DFT results

Compound	Symmetry	System	Method	Remark	Result	experimental value
zinc-blende InP	F-43m	(110) surface, 12.5 Å film	PBE	-	E$_{vac}$ − E$_{VBM}$ 5.20 eV	ionisation energy = 5.69 eV (zincblende, (110) face, 300 K, photoemission)
TiZrHf$_{2}$S$_{2}$Se$_{6}$	Cm	-	r2SCAN	-	computed band-gap energy 0.21 eV	-
ordered In0.5Al0.25Ga0.25Sb	I-42m	-	PBE+D3(BJ)	-	bulk modulus B 42 GPa	-
W$_{3}$TaSi$_{8}$	Fmmm	point defect As$_{\mathrm{Si}}$ (next to 5 Si and 5 W), 1 in 16	r2SCAN	-	substitutional energy 0.87 eV	-
LaNiSi	I41md	neutral La interstitial, 30-atom cell, from the pure elements	PBE	-	E$_{f}$ 2.55 eV	-
NiCoSi$_{4}$	P4/mmm	point defect V$_{\mathrm{Co}}^{0}$, 24-atom cell	optB86b-vdW	-	N(E) within ~0.4 eV of E$_{F}$ 0.230 states/eV per atom	-
ordered Sn$_{0.5}$Si$_{0.5}$C	P6$_{3}$mc	-	PBE	-	bulk modulus B 158 GPa	-
ZrHfSe$_{3}$Te	Pm	point defect In$_{\mathrm{Zr}}$, 1 in 4	PBE	doubtful	N(E) within ~0.4 eV of E$_{F}$ 0.186 states/eV per atom	-
Al$_{2}$Au$_{2}$Th	Cmme	-	r2SCAN	-	N(E) within ~0.4 eV of E$_{F}$ 0.377 states/eV per atom	-
Ga2S3	R-3c	(11-20) surface, 9.3 Å film	PW91	-	electron affinity 5.72 eV	-
Nb$_{2}$Ta$_{4}$N$_{3}$	C2/m	-	PBE	-	average distance d$_{avg}$ from Nb to the 3 nearest atoms 2.175 Å; average distance d$_{avg}$ from Ta to the 3 nearest atoms 2.162 Å	-
Y$_{2}$LiNaSe$_{4}$(010) surface	C2/m	8.1 Å film	HSE06@PBE	-	electron affinity 2.48 eV	-
L12 Fe$_{3}$Ge(111) surface	-	4.2 Å film	LDA	-	N(E) within ~0.2 eV of E$_{F}$ 1.241 states/eV per atom; spin polarisation in the vicinity of the Fermi level -73.45 %; largest on-site spin moment 2.526 μB	-
Sn$_{2}$ZnCdO$_{6}$	R3	point defect Sn$_{\mathrm{Zn}}^{0}$, 40-atom cell, from the pure elements	PBE	doubtful: it includes the strain energy of another functional's geometry	E$_{f}$ 1.94 eV	-
ordered Cd$_{0.5}$Zn$_{0.5}$O	P3m1	-	r2SCAN	-	mean atomic volume 14.1 Å³/atom	-
L10 ZnNi(110) surface	P4/mmm	11.5 Å film	WC	-	workfunction 4.45 eV	-